formula	space group	measured	theory	remark	formation energy [eV per atom]
RhCu2	Fd-3m, cubic	-	optPBE-vdW	-	0.1
Mg3ZnO4	Pmm2, orthorhombic	-	DFT (PBEsol)	-	-2.4
PbLaAgSeTe2	Cmcm, orthorhombic	-	DFT (PBEsol)	-	-0.8
Zr3ZnPtNiAl3	P-6, hexagonal	-	DFT (PBEsol)	-	-0.7
Ba2PtAl2	R-3m, rhombohedral	-	DFT (PBEsol)	-	-0.6
TiSTe	C2/m, monoclinic	-	DFT (r2SCAN)	doubtful: it includes the strain energy of another functional's geometry	-1.2
Au2SiSe3	Cmc2_1, orthorhombic	-	DFT (r2SCAN)	-	-0.2
HfMo2CN2	I4mm, tetragonal	-	DFT (r2SCAN)	-	-0.7
ScLiSe2	P-3m1, trigonal	-	DFT (PBEsol)	-	-1.6
Rb2SrOsO6	Fm-3m	-	DFT (PBEsol)	-	-1.7
anatase-type SnO2	-	SnO2 (tetragonal, P42/mnm): formation enthalpy = -577.6 kJ/mol (298.15 K)	PBEsol+D3(BJ)	doubtful: it includes the strain energy of another functional's geometry	-1.8
Sr2CuAgAl4Si2	C2	-	DFT (r2SCAN)	-	-0.3
ZnHg4Se5	I-4m2, tetragonal	-	DFT (PBEsol)	-	-0.3
CaY2Cu2Au	I4mm, tetragonal	-	MACE-MPA-0 (machine-learned potential)	-	-0.4
CdAl3N	Pm-3m, cubic	-	DFT (r2SCAN)	-	0.1
Y2GaC	R-3m, rhombohedral	-	DFT (r2SCAN)	-	-0.5
In2Br5Cl	P1, triclinic	-	r²SCAN+D3(BJ)	-	-1.3
Hf3BN2	Immm	-	PET-OMAD-S (machine-learned potential)	-	-1.5
Mo2CuC	P6_3/mmc, hexagonal	-	DFT (r2SCAN)	-	0.1
RuTi3CN	Amm2	-	SOGGA	-	-0.8
LiAuSi2	P-6m2, hexagonal	-	PET-MAD-S 1.6 (machine-learned potential)	-	0.5
MoRu3Al2	P4/mmm, tetragonal	-	SevenNet-l3i5 (machine-learned potential)	-	-0.5
Si3N	P6_322, hexagonal	-	hybrid DFT (HSE06)	-	0.9
Al2SnGeSe3S	Cm, monoclinic	-	PET-MAD-S 1.6 (machine-learned potential)	-	-0.7